Q: What does HISS give for the (11-20) surface plane of Zr2TaMoC4 (space group R3m) (4.8 Å slab)?
A: The work function is 3.7 eV.

Task: estimate the r2SCAN meta-GGA result for the (001) surface of Zr2AuC (space group Cmcm) (7.0 Å film).
Answer: work function 3.9 eV

Task: estimate the HISS result for the (001) surface plane of ZrPtSi2 (space group Cmcm) (3.9 Å slab).
Answer: work function 4.5 eV

Q: What does r2SCAN meta-GGA give for the (10-10) surface of Ni2Cu7 (space group P-31m) (11.2 Å film)?
A: The work function is 4.5 eV.

Q: What does r2SCAN+SOC give for the (001) surface of Ti2Ga (space group Cmcm) (4.5 Å film)?
A: The work function is 4.5 eV.

Task: estimate the vdW-DF3-opt2 result for the (100) surface plane of MoPd7 (space group I4/mmm) (9.7 Å slab).
Answer: work function 5.2 eV

Task: estimate the r2SCAN meta-GGA result for a sheet of Zr3NbS8 (space group R-3m) (1 ML).
Answer: work function 5.5 eV

Task: estimate the r2SCAN+rVV10 result for a sheet of Ge3Te4 (space group R-3m) (1 layer).
Answer: work function 4.9 eV

Q: What does DFT (PBEsol) give for the (010) surface plane of Ta5W (space group Cmmm) (13.8 Å slab)?
A: The work function is 4.8 eV.

Task: estimate the HSE06 hybrid DFT result for the (11-20) surface plane of TiVN (space group P3m1) (4.3 Å slab).
Answer: work function 3.3 eV

Task: estimate the r2SCAN meta-GGA result for the (10-10) surface of Ca3AgGa3Sn2 (space group P-62m) (6.3 Å film).
Answer: work function 3.5 eV

Q: What does r2SCAN meta-GGA give for Ta substituting for Ti in a sheet of TiS2 (11.1% Ta)?
A: The work function is 5.6 eV.

Q: What does DFT-LDA give for a sheet of CoO2 (space group R-3m) (1 ML)?
A: The work function is 8.0 eV.

Q: What does r2SCAN meta-GGA give for the (100) surface plane of Co3B (space group Pnma) (12.7 Å slab)?
A: The work function is 4.5 eV.

Task: estimate the mTASK result for the (110) surface plane of YAgCuIn (space group F-43m) (4.8 Å slab).
Answer: work function 3.0 eV

Task: estimate the HSE06 hybrid DFT result for the (110) surface plane of YbGa (space group Pm-3m) (12.4 Å slab).
Answer: work function 3.3 eV

Task: estimate the HSEsol result for the (101) surface of VSn2 (space group I4/mcm) (8.3 Å film).
Answer: work function 4.3 eV

Q: What does r2SCAN meta-GGA give for the (11-20) surface plane of LaNiCu2 (space group R3m) (4.1 Å slab)?
A: The work function is 3.5 eV.

Q: What does r2SCAN meta-GGA give for the (100) surface plane of BaMnPF (space group P4/nmm) (7.9 Å slab)?
A: The work function is 2.8 eV.

Task: estimate the MGGAC result for the (10-10) surface plane of Y3RhIn2Al3 (space group P-62m) (6.2 Å slab).
Answer: work function 3.5 eV

Task: estimate the HSE06 hybrid DFT result for the (100) surface plane of FePd3Cu (space group Cmcm) (5.8 Å slab).
Answer: work function 4.6 eV

Q: What does r2SCAN meta-GGA give for the (010) surface plane of WRuCu2Al6 (space group Amm2) (8.5 Å slab)?
A: The work function is 4.5 eV.

Task: estimate the HSEsol result for the (0001) surface of Ti2V4W3 (space group P-3m1) (8.0 Å film).
Answer: work function 4.4 eV

Task: estimate the DFT-LDA result for the (010) surface plane of In3Se4 (space group C2/m) (9.9 Å slab).
Answer: work function 4.8 eV